DFT results

r2SCAN on HSE06 geometries run on wurtzite GaN in P6_3mc, hexagonal, Ga-site Mn paired with Ga-site Zn, charge -1, spin 2, about Cs symmetry, nucleus: Mn with 4 N at 1.89 to 2.01 Å, part of the defect and with the most spin (remark: transition-metal guests' couplings missed their lab check; the orbital term is left out, and may be large) finished: ⁵⁵Mn isotropic hyperfine coupling constant = -74.7 MHz, dipolar part T of the ⁵⁵Mn hyperfine interaction (A∥ = a_iso + 2T) = -19.9 MHz
DD-PBE0 on HSE06 geometries run on orthorhombic Si2N2O in Cmc2_1, orthorhombic, Si-site Mn, charge -2, spin 5/2, about C1 symmetry, nucleus: Mn with 1 O at 1.92 Å and 3 N at 1.99 to 2.02 Å, part of the defect and with the most spin (remark: transition-metal guests' couplings missed their lab check; the orbital term is left out, and may be large) finished: ⁵⁵Mn isotropic hyperfine coupling constant = -126 MHz, dipolar part T of the ⁵⁵Mn hyperfine interaction (A∥ = a_iso + 2T) = 1.26 MHz
HSE run on zinc-blende SiGe in F-43m, Mn on Si's site, an ordered alloy, charge -1, spin 2, about Cs symmetry, nucleus: Mn with 4 Ge at 2.46 to 2.52 Å, part of the defect and with the most spin (remark: transition-metal guests' couplings missed their lab check; may be spin-contaminated; the orbital term is left out, and may be large) finished: ⁵⁵Mn isotropic hyperfine coupling constant = -50.8 MHz, dipolar part T of the ⁵⁵Mn hyperfine interaction (A∥ = a_iso + 2T) = -10.2 MHz